Computed values

compound & space group & system & method & result \\
\hline
Ta$_2$VMo$_3$ & P4/mmm, tetragonal & - & PET-MAD-S 1.6 (machine-learned potential) & shear modulus (Hill average) 69.28 GPa; Young's modulus (Hill average) 184.1 GPa; elastic constant C11 301.5 GPa; elastic constant C12 117.1 GPa; elastic constant C13 118.1 GPa; elastic constant C33 299.2 GPa \\
RaPtBiO$_6$ & P312, trigonal & - & r²SCAN+rVV10 & density of states within about 0.4 eV of the Fermi level 0.633 states/eV per atom \\
Li2BaGeO4 & I-42m & - & DFT (r2SCAN) & calculated band gap 4.61 eV \\
Ti3VGeSi7 & P2 & neutral Si vacancy (site 6 of 7), 36-atom cell, from the pure elements & MACE-MPA-0 (machine-learned potential) & formation energy 1.85 eV \\